First-principles data

HF attack on an In(OH)2(H2O)-PH2 cluster representing InP with In–P bond rupture in aqueous medium (1 further explicit water, 1 mol/L etchant, metal-first pathway (the new group binds the metal first)) was studied in B3LYP-D4/C-PCM (remark: this method missed its lab check; the metal has fewer neighbors than in many solids, so may react far more easily than its film; the metal may hold too few waters; ωB97M-V's barriers on metals are below measured ones), where its Gibbs energy rise at 25 °C (between the two points that set ωB97M-V's barrier) equals 94.7 kJ/mol. Within B3LYP-D4/C-PCM, the aqueous oxidation of the Si-Ge bond of SiF3-Ge(GeH3)3 (a cluster model of SiGe) by HO2⁻ (3 further explicit waters, etchant at 1 mol/L, multistep oxidation) (remark: this method missed its lab check; another path, with a much lower barrier, may be taken instead; ωB97M-V's barriers for Ge and SiGe are far above those from measured etch rates) is found to have a Gibbs energy rise at 25 °C (between the two points that set ωB97M-V's barrier) of 17.6 kJ/mol.